{"compound": "initially bare m-HfO2(-111) at an oxygen replacement density of 3.1 nm⁻², with 2 Br taking the place of each O", "system": "simulation cell with a 1.31 nm² cross-section parallel to the surface", "method": "rev-vdW-DF2//r²SCAN+rVV10", "vacuum level shift relative to the unmodified surface, referenced to the electrostatic potential deep in the slab [eV]": 0.98}
{"compound": "surface-hydroxylated bixbyite In2O3(111) (3.4 × 10¹⁴ bridging OH/cm²) after HCl uptake of 1.1 × 10¹⁴ cm⁻²", "system": "simulation cell with a 1.78 nm² cross-section parallel to the surface", "method": "r²SCAN+rVV10", "remark": "a rebuilt layer, which a real surface needn't reach", "vacuum level shift relative to the unmodified surface, referenced to the electrostatic potential deep in the slab [eV]": 0.70}
{"compound": "4H-SiC(0001), with one H on each top Si atom, after adsorbing 1.0 HF per nm²", "system": "simulation cell with a 0.98 nm² cross-section parallel to the surface", "method": "r²SCAN+rVV10", "remark": "a rebuilt layer, which a real surface needn't reach; on the hexagonally stacked one of this polytype's two terraces; this method missed its lab check on level shifts", "vacuum level shift relative to the unmodified surface, referenced to the electrostatic potential deep in the slab [eV]": 0.10}
{"compound": "Si(100)-(2×1), with one H on each dimer atom, after adsorbing 2.5 HCl per nm²", "system": "1.18 nm² cell", "method": "rev-vdW-DF2//r²SCAN+rVV10", "remark": "a rebuilt layer, which a real surface needn't reach; r2SCAN+rVV10 missed its lab check on level shifts", "vacuum level shift relative to the unmodified surface, referenced to the electrostatic potential deep in the slab [eV]": 0.36}
{"compound": "initially unpassivated AlN(10-10) with hydrogen adsorbed to an areal density of 19.4 atoms/nm²", "system": "simulation cell with a 0.93 nm² cross-section parallel to the surface", "method": "r²SCAN+rVV10", "remark": "a rebuilt layer, which a real surface needn't reach", "vacuum level shift relative to the unmodified surface, referenced to the electrostatic potential deep in the slab [eV]": 1.24}
{"compound": "TiO2 (anatase) (101) surface, clean before treatment, with O loss of 0.9 atoms/nm² compensated by 2 Br per lost O", "system": "simulation cell with a 1.16 nm² cross-section parallel to the surface", "method": "HSE06//r²SCAN+rVV10", "vacuum level shift relative to the unmodified surface, referenced to the electrostatic potential deep in the slab [eV]": 0.54}
{"compound": "β-Si3N4(0001) surface bearing 6.0 NH2 and 6.0 NH per nm², with 1.3 HF per nm² adsorbed", "system": "simulation cell with a 1.50 nm² cross-section parallel to the surface", "method": "r²SCAN+rVV10", "vacuum level shift relative to the unmodified surface, referenced to the electrostatic potential deep in the slab [eV]": 0.45}
{"compound": "a rearranged form of amorphous SiO2 with F, after replacing 2.1 O per nm² by 2 F each", "system": "1.45 nm² cell", "method": "r²SCAN+rVV10", "remark": "one patch of a glass that a learned potential made", "vacuum level shift relative to the unmodified surface, referenced to the electrostatic potential deep in the slab [eV]": 0.05}